Fm-3m Al(110) on Fm-3m Mg2Ge(111) by r2SCAN+rVV10 (remark: this method failed a lab check: work of separation) -> work of separation (WoS) 1.09 J m⁻²
R-3 ZnGeO3(0001) on R-3m Al4C3(0001) by r2SCAN+rVV10 -> work of separation (WoS) 0.969 J m⁻², smallest cross-interface atomic separation 2.06 Å, interfacial dipole energy 0.451 eV